Within scalar-relativistic r²SCAN, a two-atom system of uncharged Sr and Cd in free space (lowest electronic state found, spin-unrestricted) is found to have a net unpaired electron count at an internuclear distance of 0.3 Å of 2, a net unpaired electron count at an internuclear distance of 0.35 Å of 2, a net unpaired electron count at an internuclear distance of 0.45 Å of 4, a net unpaired electron count at an internuclear distance of 0.5 Å of 2, a net unpaired electron count at an internuclear distance of 0.6 Å of 4 and a net unpaired electron count at an internuclear distance of 0.7 Å of 2.
A Zn atom (bonded to 4 O; 3.64 Å from the defect) at interstitial H (charge -1; as a hydroxyl; nearest metals Ga at 2.5 Å, Zn at 2.7 Å, In at 2.8 Å, Ga at 3.4 Å and Zn at 3.6 Å) in a-InGaZnO (In:Ga:Zn = 1:1:4) was studied in LAK on r²SCAN geometries (remark: such values missed their lab check; a learned potential made the glass; metals trap two of the electrons, and in HSE06 such forms are almost never as stable as charge +1; includes a lasting rearrangement of the glass), where its ⁶⁷Zn NMR quadrupolar coupling parameter C_Q equals -18.0 MHz.
Within LAK on r²SCAN geometries, GaN (P63mc) with Si on 1.39% of the N sites (6.1×10²⁰ cm⁻³) (periodic array of neutral dopants, at the undoped r2SCAN lattice, no spin-orbit coupling) (remark: not checked against measurements; the valence band edge is ill-defined) is found to have a calculated mean energy of the lowest minority-spin impurity band in the gap (above the valence band edge) of 0.70 eV, a calculated bottom of the lowest minority-spin impurity band in the gap (above the valence band edge) of 0.66 eV, a calculated top of the lowest minority-spin impurity band in the gap (above the valence band edge) of 0.72 eV, a lowest in-gap impurity-band occupancy (minority spin) of 100 %, a share on Si of the lowest minority-spin impurity band in the gap of 22 % and a proportion of the lowest in-gap impurity band localised on the neighbours of Si (minority spin) of 26 %.
Within transition-state theory on ωB97M-V//r²SCAN+rVV10, the reaction [CHO2]* + Ru(EtCp)2 → EtCp* + [CHO2]Ru(EtCp) (Ru(EtCp)2 = bis(ethylcyclopentadienyl)ruthenium) at a full inhibitor layer of HCOOH (bound by HCOOH + OH* → CHO2* + H2O; 4.1 per nm²) on a-SiO2 slab with 4.1 surface OH per nm² (1.45 nm² cell, gas at 10 Pa) (remark: not checked against measurements; from a constrained structure, not a true saddle; one patch of a glass that a learned potential made; the slab has a lower form; with estimated vibrations) is found to have a log10 of the net rate per site in s⁻¹ at 150 °C, ignoring competing reactions of -37.5, a log10 of the net rate per site in s⁻¹ at 250 °C, ignoring competing reactions of -31.0 and a log10 of the net rate per site in s⁻¹ at 350 °C, ignoring competing reactions of -26.5.